Computed values

* Si(001)-2×1 with adsorbed H on all spectator sites, band of the rock of AsH2 bonded to Ge (one mode per cell) at the reacting site after the step AsH3(g) → AsH2* + H* (at the two atoms of one dimer (bare Ge and bare Ge)), supercell cross-section 2.4 nm²: GGA-PBEsol (remark: not checked against measurements; the product may have lower forms) absolute IR intensity A per cell (E-field perpendicular to the surface) 0.9 km/mol
* β-Si₃N₄(0001) with NH₂ and NH coverages of 6.0 and 6.0 nm⁻², band of the scissor of NH2 bonded to Hf and Si (mixed with the scissor of NH2 bonded to Hf; scissor of NH2 bonded to Si; 2 modes per cell) at the reacting site before the step N-H* + N-Hf(NH2)3* → (N)2Hf(NH2)2* + NH3 (earlier: HfCl4 binds at N-H and loses Cl as HCl, then NH3 replaces the grafted group's Cl with NH2, releasing HCl (three times)), supercell cross-section 1.5 nm²: GGA-PBEsol (remark: not checked against measurements; rough, from few k-points) total in-plane IR intensity per cell (both components added) 17 km/mol
* Q³ α-cristobalite SiO₂(101) surface (4.9 SiOH nm⁻²), band of the O-H stretch of weakly hydrogen-bonded OH bonded to Si (the lower in wavenumber of 2 such; one mode per cell) at the reacting site before the step O-SiMe3* + AlMe2(OiPr) → O-AlMe(OiPr)* + SiMe4 (earlier: SiMe3(NMe2) binds at O-H and loses NMe2 as HNMe2), supercell cross-section 1.6 nm²: GGA-PBEsol (remark: not checked against measurements; rough, from few k-points) total in-plane IR intensity per cell (both components added) 500 km/mol